According to DFT (PBE), Mo$_3$Ni (space group Pm$\bar{3}$m, No. 221) has a DOS near E$_F$ (about ±0.2 eV) of 0.806 states/eV per atom.
At the DFT (r2SCAN) level, HfTiGe$_2$Si$_2$(100) surface (space group C2, No. 5) (6.6 Å thick film) shows a DOS near E$_F$ (about ±0.2 eV) of 0.541 states/eV per atom.